Calculated properties

Crystal; Space group; Case; Method; Result
Al2Hf3N6; R-3m, #166; -; r2SCAN+rVV10; "Wulff-averaged surface energy 1.64 J/m2; fractional area of the dominant set of symmetry-equivalent faces on the Wulff polyhedron 44 %; flatness of the minimum-surface-energy crystal shape 1.85; crystal elongation from the Wulff construction 1; Wulff shape sphericity Ψ 0.86; E_form (5 nm NP) -1.577 eV atom⁻¹"
CrHf2N4; Fd-3m; neutral N vacancy, N-rich; DFT (r2SCAN); ΔE_f 0.84 eV
AcNi2Sb2; P4mm; -; DFT (r2SCAN); "crystallographic density D_x 8.39 g cm⁻³; energy relative to the most stable decomposition products 127 meV atom⁻¹; cohesive energy E_c 4.17 eV atom⁻¹; D(E_F) 0.67 per eV per atom"
Cu3Te2; P21/m; -; DFT (r2SCAN); volume 19.9 Å³/atom
HgZn2O3; Fdd2, #43; -; hybrid DFT (HSE06); calculated E_g 0.89 eV
La3RuIr2In3; P-62m, #189; -; DFT (r2SCAN); volume 23.2 Å³/atom
ZrZnAlGe; Pmmm, #47; (111) surface; DFT (r2SCAN); electron work function 4.28 eV
CsGaC9Te2; P2/m; -; r2SCAN+rVV10; "crystallographic density D_x 3.27 g cm⁻³; energy relative to the most stable decomposition products 73 meV atom⁻¹; cohesive energy E_c 6.22 eV atom⁻¹; D(E_F) 0.07 per eV per atom"
LiCr4Tc(CO)20(C2HNF2)3(CN)F2; P1, #1; -; r2SCAN+rVV10; bulk elastic modulus 14 GPa
GeSiO4; I-4, #82; -; hybrid DFT (HSE06); calculated smallest valence-to-conduction band separation at the same k-point 6.87 eV
La2LuAlSi2O10; P-1; -; DFT (r2SCAN); "shear modulus μ 61 GPa; modulus of elasticity in tension 159 GPa"
WBSe3; R3m, #160; -; rev-vdW-DF2; total magnetic moment per atom 0.00 μB per atom